Calculated properties

- Li2RaSiSe4 (space group I-42m): HISS lowest optical phonon at the zone centre (negative if imaginary) 58.60 cm⁻¹